Calculated properties

Formula	System	Method	Remark	Effective coordination number of Sm	Mean bond length at Sm sites [Å]	Effective coordination number of Hf	Mean bond length at Hf sites [Å]	Effective coordination number of Zr	Mean bond length at Zr sites [Å]
tetragonal (P42/nmc) Hf0.5Zr0.5O2 with Sm on 18.8% of the cation sites and compensating vacancies on 4.69% of the O sites	stress-free, one quasi-random Hf13Zr13Sm6O61 cell	r2SCAN+rVV10	the tetragonal cell is distorted, and is tetragonal only on average; nearer to cubic than to tetragonal	7.4	2.382	6.7	2.131	6.7	2.158